Calculated properties

We ran r²SCAN on Si segregant at the Σ11 (113)[1-10] STGB in fcc Ir (most stable interstitial site, solute coverage of 1 atom per 0.86 nm²) (remark: this method missed its lab check) and found that its energy change on moving the solute from a substitutional site in bulk Ir to the segregation site is 1.20 eV.